gas-phase reaction Sb(SMe)3 → Sb(SMe)2 + SMe
functional: PBE0-D3(BJ)
Sb-S distance to the leaving ligand in the reactant: 2.425 Å
total Wiberg-Mayer bond order to the leaving ligand: 0.92
relaxed force constant of the bond that breaks: 166 N/m
Bader charge on the leaving ligand in the reactant: -0.39 e
electronic dissociation energy to unrelaxed fragments: 259 kJ/mol